First-principles data

orthorhombic Ge2 Y1 Zr1 (Cmcm) by r2SCAN+rVV10 -> mean energy for a set of vacant lattice sites 1.53 eV
tetragonal Al5 Si1 Ti2 (P-4m2) by r2SCAN meta-GGA -> mean energy for a set of vacant lattice sites 1.75 eV
NdYGe2 (Pmn21) by r2SCAN meta-GGA -> mean energy for a set of vacant lattice sites 1.93 eV
rhombohedral Ru6 Ti7 W1 (R-3) by r2SCAN meta-GGA -> mean energy for a set of vacant lattice sites 1.87 eV
hexagonal Ca5 Sb3 (P63/mcm) by r2SCAN meta-GGA -> mean energy for a set of vacant lattice sites 1.12 eV
hexagonal Fe4 Sc1 Ta1 (P-6m2) by r2SCAN meta-GGA -> mean energy for a set of vacant lattice sites 2.61 eV
orthorhombic Ir2 Tc1 W1 (Ama2) by r2SCAN meta-GGA -> mean energy for a set of vacant lattice sites 3.11 eV
hexagonal Cr2 Si3 Ti3 (P63/mcm) by r2SCAN meta-GGA -> mean energy for a set of vacant lattice sites 2.28 eV
orthorhombic Au4 Ba1 La1 Nd3 (Pmmn) by r2SCAN meta-GGA -> mean energy for a set of vacant lattice sites 1.37 eV
Sc3Zr2ZnSb3 (P63/mcm) by r2SCAN+rVV10 -> mean energy for a set of vacant lattice sites 1.53 eV
Mo2Ni3Si Laves phase by r2SCAN meta-GGA -> mean energy for a set of vacant lattice sites 2.30 eV
LaIr2Ge2 (I4/mmm) by r2SCAN meta-GGA -> mean energy for a set of vacant lattice sites 1.37 eV
cubic Sc4 Si3 (I-43d) by r2SCAN meta-GGA -> mean energy for a set of vacant lattice sites 2.44 eV
orthorhombic Ir2 Mo1 Re1 (Pmm2) by r2SCAN meta-GGA -> mean energy for a set of vacant lattice sites 3.31 eV
VRu2Ir2 (C2/c) by r2SCAN meta-GGA -> mean energy for a set of vacant lattice sites 2.57 eV
TbY3Al8 (R3m) by r2SCAN meta-GGA -> mean energy for a set of vacant lattice sites 1.76 eV
Y5ZnSn3 (P63/mcm) by r2SCAN meta-GGA -> mean energy for a set of vacant lattice sites 1.19 eV
triclinic Mn1 Sn3 (P-1) by r2SCAN meta-GGA -> mean energy for a set of vacant lattice sites 0.62 eV
monoclinic Al3 Be2 Cu5 Sc1 Y1 (C2) by r2SCAN meta-GGA -> mean energy for a set of vacant lattice sites 1.69 eV
tetragonal Co1 Si2 Tc1 Th1 (I-4m2) by r2SCAN meta-GGA -> mean energy for a set of vacant lattice sites 2.32 eV
orthorhombic Mo2 Ru2 Ta1 Ti2 (Pnma) by r2SCAN meta-GGA -> mean energy for a set of vacant lattice sites 2.92 eV
orthorhombic Ge2 Nb1 Sc1 (Pmn21) by r2SCAN+rVV10 -> mean energy for a set of vacant lattice sites 1.77 eV
orthorhombic Cu1 Si3 Ti3 (Cmcm) by r2SCAN meta-GGA -> mean energy for a set of vacant lattice sites 2.13 eV
orthorhombic Ni2 Si1 V5 (Pmm2) by r2SCAN meta-GGA -> mean energy for a set of vacant lattice sites 2.17 eV
tetragonal Ge1 Sb1 Zr6 (P-4) by r2SCAN meta-GGA -> mean energy for a set of vacant lattice sites 1.82 eV
tetragonal Ca2 Ge4 Zr3 (P41212) by r2SCAN meta-GGA -> mean energy for a set of vacant lattice sites 1.84 eV
hexagonal Al1 Re3 Sc1 Ta1 (P63mc) by r2SCAN meta-GGA -> mean energy for a set of vacant lattice sites 3.07 eV
B2 RhAl (Pm-3m) by r2SCAN meta-GGA -> mean energy for a set of vacant lattice sites 0.92 eV
orthorhombic Ca1 Cu3 La1 Si1 (Cmmm) by r2SCAN meta-GGA -> mean energy for a set of vacant lattice sites 1.52 eV
rhombohedral Fe3 Si2 V3 (R32) by r2SCAN meta-GGA -> mean energy for a set of vacant lattice sites 1.80 eV
TaFeAl (Cmcm) by r2SCAN meta-GGA -> mean energy for a set of vacant lattice sites 2.63 eV
ZrBe2 (P6/mmm) by r2SCAN meta-GGA -> mean energy for a set of vacant lattice sites 2.57 eV